First-principles data

crystal  symmetry  system  method  remark  result
Hf5In3  P4/mmm  -  hybrid DFT (HSE06)  -  density of electronic states g(E) within roughly 0.2 eV on either side of the Fermi level 0.509 states/eV per atom
RhRuTiZn  -  film with its surfaces parallel to the (110) planes, about 8 Å thick, with Ir for the outermost Rh  vdW-DF-cx  -  density of electronic states g(E) within roughly 0.2 eV on either side of the Fermi level 0.620 states/eV per atom
Ag9Cu(110) surface  No. 83  18.0 Å film  DFT (LDA)  doubtful  density of electronic states g(E) within roughly 0.2 eV on either side of the Fermi level 0.271 states/eV per atom
Co5Pt2(001) surface  No. 12  11.4 Å film  HSEsol  -  density of electronic states g(E) within roughly 0.2 eV on either side of the Fermi level 0.287 states/eV per atom; spin polarisation of the electronic states near the Fermi level -28.72 %; maximum local spin moment 2.342 μ_B
Al3CuNi  -  film with its surfaces parallel to the (11-20) planes, about 8 Å thick, with Mg for the outermost Al  DFT-PBEsol  -  density of electronic states g(E) within roughly 0.2 eV on either side of the Fermi level 0.459 states/eV per atom
Zr2IrP  P21/m  (010) surface, 7.6 Å film  DFT-PBEsol  -  density of electronic states g(E) within roughly 0.2 eV on either side of the Fermi level 0.741 states/eV per atom
PtTe6V2  No. 12  freestanding sheet, 1 layer  HISS  -  density of electronic states g(E) within roughly 0.2 eV on either side of the Fermi level 0.246 states/eV per atom; spin polarisation of the electronic states near the Fermi level 13.83 %; maximum local spin moment 2.008 μ_B
Ta  Im-3m  (001) surface, 4.9 Å film  DFT (r2SCAN)  -  density of electronic states g(E) within roughly 0.2 eV on either side of the Fermi level 0.740 states/eV per atom
CaGaInLa(110) surface  No. 216  5.3 Å film  DFT (r2SCAN)  -  density of electronic states g(E) within roughly 0.2 eV on either side of the Fermi level 1.105 states/eV per atom
CoIn  No. 191  -  DFT-PBEsol  -  density of electronic states g(E) within roughly 0.2 eV on either side of the Fermi level 1.321 states/eV per atom; spin polarisation of the electronic states near the Fermi level -69.08 %; maximum local spin moment 0.983 μ_B
Au2BiMg  No. 123  -  HSE12s  -  density of electronic states g(E) within roughly 0.2 eV on either side of the Fermi level 0.294 states/eV per atom; average v_F 10.06 10⁵ m/s
Y3NiGa3Si2  P-62m  (10-10) surface, 5.9 Å film  HSEsol  -  density of electronic states g(E) within roughly 0.2 eV on either side of the Fermi level 0.236 states/eV per atom
kotulskite (PdTe)  No. 194  (10-10)-oriented surface, 7.2 Å film  rev-vdW-DF2  -  density of electronic states g(E) within roughly 0.2 eV on either side of the Fermi level 0.588 states/eV per atom
GeV7(100) surface  No. 139  8.4 Å film  vdW-DF2  -  density of electronic states g(E) within roughly 0.2 eV on either side of the Fermi level 1.337 states/eV per atom
Co2Cu2Pt(110) surface  No. 71  4.2 Å film  DFT (r2SCAN)  -  density of electronic states g(E) within roughly 0.2 eV on either side of the Fermi level 0.564 states/eV per atom; spin polarisation of the electronic states near the Fermi level -43.29 %; maximum local spin moment 2.095 μ_B
Si2Te3  No. 162  -  hybrid DFT (HSE06)  -  density of electronic states g(E) within roughly 0.2 eV on either side of the Fermi level 0.318 states/eV per atom
C2SSbZr4(11-20) surface  No. 187  8.5 Å film  DFT (r2SCAN)  -  density of electronic states g(E) within roughly 0.2 eV on either side of the Fermi level 0.497 states/eV per atom
AgAu2Zn4  No. 166  -  HSEsol  -  density of electronic states g(E) within roughly 0.2 eV on either side of the Fermi level 0.227 states/eV per atom
L21 AlNi2Sc(110) surface  -  6.3 Å film  DFT (r2SCAN)  doubtful  density of electronic states g(E) within roughly 0.2 eV on either side of the Fermi level 0.650 states/eV per atom
Hf2Ga2Al  Fdd2  (100) surface, 4.7 Å film  BLYP  -  density of electronic states g(E) within roughly 0.2 eV on either side of the Fermi level 0.784 states/eV per atom
La3GeS2  Immm  (100) surface, 8.5 Å film  hybrid DFT (HSE06)  -  density of electronic states g(E) within roughly 0.2 eV on either side of the Fermi level 0.446 states/eV per atom
AlHf4N2Zn  No. 187  -  DFT-PBEsol  -  density of electronic states g(E) within roughly 0.2 eV on either side of the Fermi level 0.301 states/eV per atom; Hill-averaged shear modulus G_H 106.0 GPa; Young's modulus (Voigt–Reuss–Hill average) 260.6 GPa; second-order elastic constant C11 305.7 GPa; second-order elastic constant C12 82.83 GPa; second-order elastic constant C13 102.6 GPa
Ba2PdSn6  P-3m1  (10-10) surface, 5.9 Å film  DFT-PBEsol  -  density of electronic states g(E) within roughly 0.2 eV on either side of the Fermi level 0.444 states/eV per atom
Mo2Nb2Si10Ta(010) surface  No. 69  8.0 Å film  DFT-PBEsol  -  density of electronic states g(E) within roughly 0.2 eV on either side of the Fermi level 0.463 states/eV per atom
Pd3S2(0001) surface  No. 155  10.3 Å film  DFT (LDA)  -  density of electronic states g(E) within roughly 0.2 eV on either side of the Fermi level 0.556 states/eV per atom
Pd5Ag7  C2/m  (100) surface, 6.4 Å film  WC  doubtful  density of electronic states g(E) within roughly 0.2 eV on either side of the Fermi level 0.475 states/eV per atom
NiRhSi4(11-20) surface  No. 166  7.8 Å film  r2SCAN+rVV10  -  density of electronic states g(E) within roughly 0.2 eV on either side of the Fermi level 0.348 states/eV per atom
CaCu2GaGe  Imm2  (100) surface, 12.0 Å film  DFT (LDA)  -  density of electronic states g(E) within roughly 0.2 eV on either side of the Fermi level 0.373 states/eV per atom
Ni3RhSi2(010) surface  No. 26  6.9 Å film  DFT (r2SCAN)  -  density of electronic states g(E) within roughly 0.2 eV on either side of the Fermi level 0.379 states/eV per atom
Ge6Mn6Y(10-11) surface  No. 191  7.7 Å film  DFT-PBEsol  -  density of electronic states g(E) within roughly 0.2 eV on either side of the Fermi level 0.626 states/eV per atom; spin polarisation of the electronic states near the Fermi level -4.17 %; maximum local spin moment 3.005 μ_B
SnTiZr(100) surface  No. 139  5.9 Å film  DFT-PBEsol  -  density of electronic states g(E) within roughly 0.2 eV on either side of the Fermi level 1.205 states/eV per atom; spin polarisation of the electronic states near the Fermi level 6.94 %
Ge2NiPd2V(001) surface  No. 11  21.6 Å film  DFT-PBEsol  -  density of electronic states g(E) within roughly 0.2 eV on either side of the Fermi level 0.623 states/eV per atom; spin polarisation of the electronic states near the Fermi level 14.30 %; maximum local spin moment 1.722 μ_B